DFT results

rev-vdW-DF2 predicts that the band of the O-H stretch of OH bonded to Ga (the lower in wavenumber of 2 such; one mode per cell) at the reacting site after the step O-GaMe2* + H2O → O-GaMe(OH)* + CH4 (earlier: GaMe3 binds at O-H and loses Me as CH4) on amorphous InGaZnO4 with 6.9 OH per nm² (1.2 nm² cell) (remark: such values missed their lab check in r2SCAN+rVV10; one small patch, and a learned potential made the glass; the product may have lower forms) has a harmonic frequency of 3590 cm-1.
r²SCAN predicts that vacancy-mediated Mn diffusion in hexagonal Ti2AlN in #194 (replacing aluminum, with an aluminum-site vacancy as its partner) has a Mn magnetic moment at the saddle point of 3.78 Bohr magnetons, a relaxation volume at the saddle point of 2.9 Å^3, a shortest Mn–Al separation in the transition-state geometry of 2.76 angstrom and a shortest Mn–Ti separation in the transition-state geometry of 2.86 angstrom.
rev-vdW-DF2 gives adsorbed NO on Ir(111) with preadsorbed CO at 7.8 per nm² (in-plane cell area 1.03 nm²) a closest N(ads)–Ir(surf) contact of 2.07 angstrom and a d(N–O) in the adsorbate of 1.22 angstrom.
r2SCAN+rVV10 predicts that a gallium dangling bond back-bonded to three nitrogen atoms near the interface of SiO2 on polar GaN faces (0.7 Å into the GaN from interface 1, the Ga face, (0001), of GaN against SiO2, total charge 0, reaction: among the atoms of Ga-H + HF, a step that breaks Ga-H and F-H and forms Ga-F, Ga-H and H-H) (remark: one path at one site in one model; a more direct path may be much lower; an end point may not be fully relaxed; r2SCAN's zero-point terms may not suit the hybrids; not checked against measurements) has a TS energy vs. isolated neutral passivated site + HF(g) of -0.77 eV.
r²SCAN gives diffusion of interstitial Co in MgO (path: the lowest for long-range travel, charge +1) (remark: not checked against measurements) a barrier height for migration of 0.30 eV.
DD-r2SCAN gives O-site F paired with La-site Zr in hexagonal La2O3 in #164 (most stable geometry for each charge state) (remark: the supercell may bias an open shell's anisotropy; not checked against measurements) a minimum principal component of the elastic dipole tensor, charge state +1, Fermi level at the valence band maximum (positive for expansion) of -6.0 eV, an intermediate principal value of the elastic dipole tensor (positive = expansive) for charge state +1, Fermi level at the VBM of -1.5 eV and a largest principal value of the elastic dipole tensor in charge state +1 with the Fermi level at the VBM (positive for lattice expansion) of 0.0 eV.
r2SCAN molecular dynamics predicts that the recoil ejection of GeBr from the surface of clean Ge(100)-p(2×2) buckled-dimer surface after addition of 1.6 Br atoms per nm² (one run with GeBr recoiling as a unit at an initial 6.775 eV along the outward normal, bound to the surface by 3 Ge–Ge bonds, its Ge starting 2.18 Å below the uppermost atom, 1.28 nm² supercell at 0 K) has a potential energy change at 20.48 fs of 0.87 eV, a potential energy change at 39.89 fs of 2.17 eV, a potential energy change at 61.03 fs of 3.05 eV, a potential energy change at 89.19 fs of 3.72 eV, a potential energy change at 120 fs of 4.34 eV and a potential energy change at 158.44 fs of 4.59 eV.
LAK on r2SCAN geometries predicts that a Zn atom (neighbours O at 2.01, 2.01, 2.01 and 2.01 Å; nearest metal Zn at 2.72 Å; 6.38 Å from the defect) at an O vacancy holding one H (charge 0; as H on metal; the missing O was bonded to 2 Ga and 1 Zn; nearest metals Ga at 1.8 Å, Ga at 1.9 Å, Zn at 3.3 Å, Ga at 3.3 Å and Ga at 3.3 Å) in non-crystalline Ga-Zn oxide of metal composition Ga:Zn = 2:1 (remark: a learned potential made the glass; the structure isn't a minimum in HSE06; it may ionize in a larger cell; this form is never the stable one in HSE06) has a spin-up minus spin-down s-electron count in the atomic PAW sphere of 0.005 electrons, a p-electron spin moment of the atom within its PAW sphere of 0.002 electrons and a net spin of d character in the atom's projector augmented-wave sphere of 0.000 electrons.